r²SCAN predicts that Ti3MoAl2 in No. 164 has a shear modulus of 76 GPa and a Young's modulus of 193 GPa.